Computed values

orthorhombic Y2SbSe in Pmmn
functional: r²SCAN+rVV10
Drude plasma frequency: 4.24 eV
r.m.s. Fermi speed: 7.16 ×10⁵ m/s
ρλ: 20.3 ×10⁻¹⁶ Ω m²
plasma frequency along the direction where it is lowest: 3.73 eV
maximum Drude plasma frequency: 4.68 eV
ρλ along the most favorable axis: 17.1 ×10⁻¹⁶ Ω m²

tetragonal AcAg4Cd2 in I4/mmm
functional: DFT-r2SCAN
Drude plasma frequency: 5.00 eV
r.m.s. Fermi speed: 6.58 ×10⁵ m/s
ρλ: 14.1 ×10⁻¹⁶ Ω m²
plasma frequency along the direction where it is lowest: 4.86 eV
maximum Drude plasma frequency: 5.28 eV
ρλ along the most favorable axis: 12.0 ×10⁻¹⁶ Ω m²

cubic Sc2IrZn in Fm-3m
functional: DFT-r2SCAN
Drude plasma frequency: 4.92 eV
r.m.s. Fermi speed: 5.64 ×10⁵ m/s
ρλ: 11.7 ×10⁻¹⁶ Ω m²

orthorhombic ZrMn2GeC in Cmcm
functional: DFT-r2SCAN
Drude plasma frequency: 2.27 eV
r.m.s. Fermi speed: 2.57 ×10⁵ m/s
ρλ: 26.4 ×10⁻¹⁶ Ω m²
plasma frequency along the direction where it is lowest: 2.14 eV
maximum Drude plasma frequency: 2.34 eV
ρλ along the most favorable axis: 23.3 ×10⁻¹⁶ Ω m²

Y3Cu4Ge4 in Immm
functional: DFT-r2SCAN
Drude plasma frequency: 3.17 eV
r.m.s. Fermi speed: 5.96 ×10⁵ m/s
ρλ: 30.9 ×10⁻¹⁶ Ω m²
plasma frequency along the direction where it is lowest: 2.52 eV
maximum Drude plasma frequency: 3.91 eV
ρλ along the most favorable axis: 22.0 ×10⁻¹⁶ Ω m²

ScTi2Ni9 in P4/mmm
functional: DFT-r2SCAN
Drude plasma frequency: 2.93 eV
r.m.s. Fermi speed: 2.73 ×10⁵ m/s
ρλ: 21.8 ×10⁻¹⁶ Ω m²
plasma frequency along the direction where it is lowest: 2.74 eV
maximum Drude plasma frequency: 3.02 eV
ρλ along the most favorable axis: 21.3 ×10⁻¹⁶ Ω m²

orthorhombic CaAgGa in Pnma
functional: DFT-r2SCAN
Drude plasma frequency: 4.03 eV
r.m.s. Fermi speed: 5.46 ×10⁵ m/s
ρλ: 18.2 ×10⁻¹⁶ Ω m²
plasma frequency along the direction where it is lowest: 3.35 eV
maximum Drude plasma frequency: 4.33 eV
ρλ along the most favorable axis: 15.3 ×10⁻¹⁶ Ω m²

Sr2Pd5Zn5 in Pmmm
functional: DFT-r2SCAN
Drude plasma frequency: 4.55 eV
r.m.s. Fermi speed: 6.80 ×10⁵ m/s
ρλ: 17.4 ×10⁻¹⁶ Ω m²
plasma frequency along the direction where it is lowest: 3.51 eV
maximum Drude plasma frequency: 6.01 eV
ρλ along the most favorable axis: 11.0 ×10⁻¹⁶ Ω m²

cubic CuZr4Te8 in F-43m
functional: r²SCAN+rVV10
Drude plasma frequency: 2.15 eV
r.m.s. Fermi speed: 3.91 ×10⁵ m/s
ρλ: 42.7 ×10⁻¹⁶ Ω m²

hexagonal Sc2Fe3Ir in P6_3/mmc
functional: DFT-r2SCAN
Drude plasma frequency: 2.62 eV
r.m.s. Fermi speed: 2.70 ×10⁵ m/s
ρλ: 21.3 ×10⁻¹⁶ Ω m²
plasma frequency along the direction where it is lowest: 2.33 eV
maximum Drude plasma frequency: 3.11 eV
ρλ along the most favorable axis: 15.0 ×10⁻¹⁶ Ω m²

Fe5Rh4Ir in P4/mmm
functional: DFT-r2SCAN
Drude plasma frequency: 5.29 eV
r.m.s. Fermi speed: 4.13 ×10⁵ m/s
ρλ: 10.7 ×10⁻¹⁶ Ω m²
plasma frequency along the direction where it is lowest: 4.90 eV
maximum Drude plasma frequency: 5.48 eV
ρλ along the most favorable axis: 9.68 ×10⁻¹⁶ Ω m²

Y12In3Al in P4/mmm
functional: DFT-r2SCAN
Drude plasma frequency: 2.47 eV
r.m.s. Fermi speed: 3.14 ×10⁵ m/s
ρλ: 28.4 ×10⁻¹⁶ Ω m²
plasma frequency along the direction where it is lowest: 2.31 eV
maximum Drude plasma frequency: 2.54 eV
ρλ along the most favorable axis: 26.6 ×10⁻¹⁶ Ω m²

ThIr5 in P6/mmm
functional: DFT-r2SCAN
Drude plasma frequency: 4.91 eV
r.m.s. Fermi speed: 3.97 ×10⁵ m/s
ρλ: 8.96 ×10⁻¹⁶ Ω m²
plasma frequency along the direction where it is lowest: 4.38 eV
maximum Drude plasma frequency: 5.83 eV
ρλ along the most favorable axis: 6.84 ×10⁻¹⁶ Ω m²

tetragonal ScRuPdAl in P4mm
functional: DFT-r2SCAN
Drude plasma frequency: 3.50 eV
r.m.s. Fermi speed: 5.21 ×10⁵ m/s
ρλ: 22.4 ×10⁻¹⁶ Ω m²
plasma frequency along the direction where it is lowest: 2.61 eV
maximum Drude plasma frequency: 3.87 eV
ρλ along the most favorable axis: 20.3 ×10⁻¹⁶ Ω m²

Cr4GaAl in Cmmm
functional: DFT-r2SCAN
Drude plasma frequency: 1.24 eV
r.m.s. Fermi speed: 2.09 ×10⁵ m/s
ρλ: 76.8 ×10⁻¹⁶ Ω m²
plasma frequency along the direction where it is lowest: 0.60 eV
maximum Drude plasma frequency: 1.46 eV
ρλ along the most favorable axis: 58.1 ×10⁻¹⁶ Ω m²

YbPdCu4 in F-43m
functional: DFT-r2SCAN
Drude plasma frequency: 4.05 eV
r.m.s. Fermi speed: 4.47 ×10⁵ m/s
ρλ: 13.9 ×10⁻¹⁶ Ω m²